DFT results

ZrZnCuIn (space group F-43m, no. 216) by HSE03 -> min. optical phonon freq. at Γ (imag. as negative) 128.6 cm⁻¹